Simulation summary

crystal; symmetry; expt.; method; result
MgZnO2; Pna21; Mg0.5Zn0.5O (alloy): band gap = 4.5 eV (film); DD-RSH-CAM with spin-orbit coupling; theoretical band-gap energy 5.73 eV
MoScBa₂O₆; I4/mmm; -; r2SCAN+U; cell volume per atom 13.8 Å³ per atom